formula, symmetry, method, electronic density of states near the Fermi level (within about 0.2 eV) [states/eV per atom]
CoNi₃Nb₂, "R3̄m, No. 166", r2SCAN-L, 1.611